Computed values

compound	theory	Ir-C separation at the saddle point for the dissociating bond [Å]	ν<sub>imag</sub> of the transition state (magnitude, slab frozen) [cm-1]	net Bader charge of the adsorbate at the transition state [e]	zero-point vibrational energy correction to the forward reaction barrier [eV]
breakdown of Ir(CH<sub>2</sub>CHCH)(CO)<sub>3</sub> already adsorbed on iridium (211) into Ir(CO)<sub>3</sub>* and CH<sub>2</sub>CHCH*	rev-vdW-DF2	2.89	83	-0.32	-0.04